DFT results

According to HSE06@PBE, a (010) slab of silica (SiO₂) [Pna2₁] (d_slab = 10.6 Å) has an EA of 3.77 eV. In the lab, SiO2 (amorphous) shows an electron affinity of 0.9 eV (298 K).

According to DFT (PBE), B2 RuSc (110) (d_slab = 13.4 Å) has a vacuum work function of 4.13 eV.

According to PET-OMat-S (machine-learned potential), AgCo₂Ta (110) [Fm-3m] (d_slab = 4.3 Å) has a surface energy per unit area of 1.72 J/m².

At the DFT (r2SCAN) level, neutral interstitial H (Hᵢ) in ordered PbGe₂.₅Si₂.₅ [P3m1] (36 atoms per supercell, pure elements as reference) shows a defect formation energy of 1.11 eV.

At the PET-OMAD-S (machine-learned potential) level, TiCu2Al [P4mm] shows a bulk modulus B_0 of 127 GPa.

According to DFT (PBEsol), CoFe₂V [P4/mmm] (remark: doubtful) has an E_f of -0.07 eV per atom.

At the DFT (PBEsol) level, PdSeTe [P3m1] shows an E_f of -0.33 eV per atom.

According to PET-OMat-S (machine-learned potential), Ir-site Ru (RuIr) in AuIrSn₂Zr₂ [R3m] (1/4 substitution) has a substitutional energy of 1.04 eV.